Computed values

Task: estimate the a mean-field microkinetic model on r2SCAN+rVV10//rev-vdW-DF2 (worse than guessing on published processes) result for thermal ALD of Ir on Ir(111) from IrCl3, then CH3CH2I, then H2 (doses: 10 Pa for 2 s then 100 Pa for 10 s then 100 Pa for 10 s, with 5 s purges) (remark: this model missed its lab check; self-limited growth).
Answer: net per-cycle Ir growth at 200 °C 3.8 atoms/nm²